Within transition-state theory on r2SCAN+rVV10 (no better than guessing on published processes), the initial uptake of tricarbonyl(trimethylenemethane)ruthenium after the inhibitor butylphosphonic acid (100 Pa; a layer with a one-molecule gap in each cell wherever it stays, which leaves SiOCH with none) on bare Ru(0001) versus methylated amorphous SiO2 (a model of SiOCH), with 2.8 Si-CH3 and 1.4 OH per nm² (precursor at 10 Pa) (remark: this method missed its lab check on sticking probabilities; first steps on ideal surfaces, not a film's selectivity; one patch of a glass that a learned potential made; the slab may have a lower form; this approach missed its lab check on selectivity; uptake on Ru(0001) is rough; uptake on SiOCH may be too low) is found to have a log10 of the uptake rate on Ru(0001) over that on SiOCH (150 °C) of -12.3.